First-principles data

Calculations on TiSiO4 (titanium orthosilicate) (P2/c, No. 13) with PET-OMAD-S (machine-learned potential) yield an average volume per atom of 8.9 A^3/atom.